The reaction Zr-O + H2O → Zr-OH + H-O of one molecule with one Zr-O bond in vitreous ZrSiO₄ (at one 1.99 Å bond picked as typical, with the attacked Zr bonded to 8 O, and the leaving O to 1 Si and 1 Zr at an angle of 160° to the bond, at the transition state) was studied in r²SCAN+rVV10 (remark: a learned potential made the glass; other bonds change too; the attacked bond doesn't fully break; a higher saddle may lie on the way), where its net charge on the attacked Zr by Bader partitioning equals 2.69 e, its partial charge (Bader) on the leaving O equals -1.47 e, its net Bader charge on the reacting molecule's O equals -1.28 e and its transferred-H Bader charge equals 0.66 e.
Within r²SCAN+rVV10, the reaction Zr-O + NH3 → Zr-NH2 + H-O of one molecule with one Zr-O bond in vitreous ZrO₂ (at one 2.04 Å bond picked as typical, with the attacked Zr bonded to 6 O, and the leaving O to 3 Zr at angles of 106° and 142° to the bond, in the product) (remark: a learned potential made the glass; other bonds change too; the molecule splits at another bond first; the attacked bond doesn't fully break) is found to have a net charge on the attacked Zr by Bader partitioning of 2.65 e, a partial charge (Bader) on the leaving O of -1.30 e, a net Bader charge on the reacting molecule's N of -1.51 e and a transferred-H Bader charge of 0.62 e.